Computed values

fluorinated monoclinic HfO2(001), with 7.6 bridging F per nm², C atom (bonded to 2 H, C and Zn, and to Hf of the surface) of intact adsorbed ZnEt2, coverage 0.95 per nm² by PBEsol ΔSCF on r2SCAN+rVV10 geometries (remark: not checked against measurements; one of several forms of this termination; the surface is metastable, as it has a lower form) -> ΔBE(C 1s) relative to C bonded to 2 H, C and Zn in gaseous ZnEt2 -0.21 eV
CHCC adsorbed on Al/Cu-terminated θ-CuAl2(101) by rev-vdW-DF2 (remark: the surface itself rearranges) -> adsorbate net charge from Bader charge analysis -2.27 e, adsorption-induced work function change at a coverage of one adsorbate per 1.41 nm² -0.20 eV, upper end of the adsorbate's harmonic vibrational spectrum 3096 cm^-1
reaction Ir(CH2CHCH2)(CO)3(g) + 6 N2O(g) → Ir(s) + 3 CO2(g) + 3 CO(g) + 5/2 H2(g) + 6 N2(g) by CCSD(T) with measured sublimation enthalpies -> reaction enthalpy ΔH at T = 298 K -16.97 eV
the reaction MoH2(EtCp)2* → MoH2(EtCp)* + (EtCp)* on Mo(110) precovered with 9.1 O per nm², 1.75 nm² cell by rev-vdW-DF2 (remark: this method missed its lab check on clean surfaces' barriers) -> ETS relative to the gas-phase reactant -3.34 eV, coverage-induced shift of the transition-state energy from its clean-surface value, both relative to the gas phase 1.07 eV
CH3CH2CH2C* dissociation to CH3CH2CHC* + H* on the RuAl(110) surface exposing both Al and Ru by RPBE//rev-vdW-DF2 (remark: not checked against measurements) -> surface reaction energy ΔE, each adsorbate in its own cell 0.09 eV
the aqueous cleavage of the Si-O bond of Si(CF3)(OH)2-OSiH3 (a cluster model of a low-k film or a silane's monolayer) by water (helped by H3PO4), 3 further explicit waters, etchant at 1 mol/L, associative path by r2SCAN-D4/SMD//B3LYP-D4 (remark: this method missed its lab check) -> free energy of adduct intermediate IM3 with respect to the isolated reactants at 25 °C 41.3 kJ mol⁻¹, Gibbs free energy change at 25 °C on going from the separated reactants to transition state 4 (breaking of the Si-O bond) 43.9 kJ mol⁻¹, free energy of the product complex with respect to the isolated reactants at 25 °C 18.0 kJ mol⁻¹
reaction 5 ScCp3(g) + 3 SiCl4(g) + 27/2 H2(g) → Sc5Si3(s) + 15 CpH(g) + 12 HCl(g) by r2SCAN+rVV10//rev-vdW-DF2 (remark: this method missed its lab check, putting depositions too far uphill) -> reaction energy from total electronic energies 21.02 eV, reaction free energy ΔG(T = 200 °C, pi = 1 bar for each gas) 15.72 eV, reaction free energy ΔG(T = 300 °C, pi = 1 bar for each gas) 14.47 eV, reaction free energy ΔG(T = 400 °C, pi = 1 bar for each gas) 13.31 eV
polar orthorhombic (Pca21) Hf0.5Zr0.5O2 with Ce on 12.5% of the cation sites, (111)-oriented film at +2% epitaxial strain, biaxial, one Hf14Zr14Ce4O64 special quasirandom structure, uniform switching through the t-phase by r2SCAN (remark: the same calculation in r2SCAN+rVV10 missed its lab check; real films switch at far lower fields) -> intrinsic coercive field for forward switching, from the steepest slope of the energy path 7.7 MV/cm, homogeneous-switching coercive field from the path's steepest slope, backward 7.1 MV/cm
O vacancy with extra F near the Si(001)/SiO2 interface, model 3, 0.4 angstroms inside the SiO2 (amorphous) from interface 1 by HSE06 (remark: one site in one model; not checked against measurements) -> energy released on binding a free F atom, with the defect in charge state +1 both before and after 7.44 eV, binding energy referenced to a single F atom in vacuum (p-type limit with EF at the Si VBM, positive for exothermic binding) 4.89 eV
a single W adatom on one layer of pseudomorphic Ru on Cu(111) by PBEsol (remark: the adatom is metastable, as it's lower once it enters or rearranges the surface; the adatom is partly embedded, or the surface buckles under it; the added element's arrangement is assumed) -> exchange-reaction energy with a surface atom -0.724 eV
wurtzite AlN [P63mc], Hf on Al's site next to Si on Al's site, in its lowest form at each charge by DD-r2SCAN (remark: not checked against measurements) -> defect relaxation volume in charge state -1 at EF = E_VBM 12.3 Å³, trace of the relaxation volume tensor for q = -1, EF at the CBM 5.2 Å³, sensitivity of the defect formation energy to biaxial tensile strain in the (001) plane, charge state -1, electron chemical potential at the VBM -305 meV/%, minimum ∂E_form/∂ε over orientations, uniaxial tension along [100] with lateral relaxation, charge state -1, Fermi level at Ev -117 meV/%, max. dE_f/dε over orientations (uniaxial stress ∥ [100], tensile ε > 0, q = -1, EF = E_VBM) -104 meV/%
inward diffusion of O at the Si-terminated hexagonal MoSi2(10-11) surface, 1.4 O atoms/nm², from its most stable site on the surface to that up to 2.15 Å deep by r2SCAN+rVV10 + harmonic transition-state theory on rescaled rev-vdW-DF2 geometries and vibrations (remark: not checked against measurements; the saddle leads to a state with a displaced host atom) -> log₁₀(k/s⁻¹) at 200 °C -14.6, log₁₀(k/s⁻¹) at 300 °C -9.7, log₁₀(k/s⁻¹) at 400 °C -6.3
AlAs [F-43m], recoiling Al atom, bonded to 4 As, 144-atom cell at 0 K, kicked about 3° off [110], 38° from pointing at a bonded neighbour, on a line that passes 0.2 Å from the Al atom 4.0 Å ahead by r2SCAN molecular dynamics (remark: not checked against measurements; from the kinematics of one head-on collision with a free atom) -> minimum incident Xe ion energy to transfer the threshold displacement energy (any surviving defect) 20.2 eV, knock-on threshold Eth (incident electron energy, any stable defect) 125 keV
fluorinated h-La2O3(0001) with F, rearranged, at 1.7 adsorbed HF per nm², reaction HF(g) → HF(surface, split or whole), surface area of 1.20 nm² per cell by HSE06//r2SCAN+rVV10 (remark: not checked against measurements; a rebuilt layer, which a real surface needn't reach) -> average reaction energy from zero to this coverage -1.07 eV, coverage-averaged reaction energy, 0.8 nm⁻² → this coverage -1.20 eV
a-GaZnO (Ga:Zn = 1:1), Ga atom (with a share of the trapped electrons; neighbours O at 1.88 and 1.92 Å; H at 1.65 Å; nearest metal Ga at 2.52 Å; 1.15 Å from the defect) at an O vacancy holding one H (charge -1; as H on metal; the missing O was bonded to 2 Ga and 1 Zn; nearest metals Ga at 1.2 Å, Ga at 1.7 Å, Zn at 2.7 Å, Ga at 3.5 Å and Zn at 3.6 Å) by HSE06 ΔSCF on r2SCAN geometries (remark: not checked against measurements; a learned potential made the glass; metals trap two of the electrons; without the cell's charged background, about 0.2 eV higher per unit of positive charge) -> Ga 2p core-level binding energy shift relative to the Ga average in the defect-free film -0.31 eV
a-InZnO (In:Zn = 5:1), O atom (bonded to 3 In and 1 Zn; 2.31 Å from the defect) at interstitial H (charge -1; as H on metal; nearest metals In at 1.8 Å, In at 2.2 Å, In at 2.8 Å, In at 3.0 Å and In at 3.3 Å) by r2SCAN (remark: such values missed their lab check; a learned potential made the glass; the structure isn't a minimum in HSE06; usually not the lowest form at this charge) -> C_Q(¹⁷O) 4.35 MHz, ηQ 0.49